Calculated properties

## ordered Mg0.5Zn0.5O [R-3m]
PBE0@PBE results
calculated band gap: 4.9 eV
experiment: Mg0.5Zn0.5O (alloy): band gap 4.5 eV (film, metastable solid solution)

## double perovskite LiSr2ReO6 [Fm-3m], ε = +3% along [111], all other strain components zero
DFT (PBEsol) results
effective mass of electrons: 0.91 m_e

## ordered CoGe0.5Si0.5 [P21]
DFT (PBEsol) results
cell volume per atom: 11 Å³/atom

## L12 CuNi3, under 6 GPa pressure
LDA (VWN) results
remark: doubtful
DOS within ~0.2 eV of EF: 1.293 states/eV per atom
degree of spin polarisation around EF: -39.45 %

## S1 Se3 Sn1 Zr1 [P3m1], (0001) biaxial strain, ε∥ = +2%, ε⊥ = 0
DFT-LDA results
calculated direct band gap: 0.890 eV

## intermetallic TaRhCo2 [P4/mmm]
DFT (PBEsol) results
mean ρ0 × λ over crystal directions: 9.622 10⁻¹⁶ Ω m²
basal-plane ρλ: 9.841 10⁻¹⁶ Ω m²
ρλ along the c-axis: 9.213 10⁻¹⁶ Ω m²
ν (Hill average): 0.268
polycrystalline longitudinal elastic wave velocity vl: 6.015 km/s
shear sound speed (polycrystalline): 3.386 km/s

## BaSrHfTiO6 [I-4]
DFT (PBE) results
remark: doubtful: it includes the strain energy of another functional's geometry
formation energy from the elements: -3.3 eV per atom

## Cd7 S2 Se5 [Immm]
DFT (PBE) results
cell volume per atom: 23 Å³/atom

## ordered Ge0.75Si0.25O2 [Immm], ε = -3.6% along [100], all other strain components zero
DFT-LDA results
effective mass of electrons: 0.36 m_e

## CuAu-I ordered InGaAs2 [P-4m2], +3% uniaxial strain along [110]
DFT (PBEsol) results
minimum optical phonon frequency ω_min at the Γ point (imaginary modes negative): 57.79 cm⁻¹

## Bi1 Li4 O12 Ta1 V2 [R3]
DFT (PBEsol) results
calculated band gap: 1.4 eV

## barium tin zirconium oxide (BaSnZr2O6) [Pmm2], under biaxial strain of +0.5% in the (001) plane
DFT (PBEsol) results
ΔE vs. the undeformed cell: 0.543 meV atom⁻¹
average in-plane normal stress (+ tensile, − compressive): 1.167 GPa